Calculated properties

r²SCAN run on scandium vanadium iron carbide ScVFe2C [No. 123] (remark: doubtful: a missing or small moment may come from starting with too little spin, or none) finished: formation energy = 0.11 eV atom⁻¹
RPA@r2SCAN run on KCN [R3m] finished: formation energy = -0.40 eV atom⁻¹; vs experiment: KCN (Fm-3m): formation enthalpy -113 kJ/mol (298 K)
SG4 run on Ag2In2S3Te [No. 5] finished: formation energy = -0.31 eV atom⁻¹
OFR2 run on Ag5GaAs [P4/mmm] finished: formation energy = 0.08 eV atom⁻¹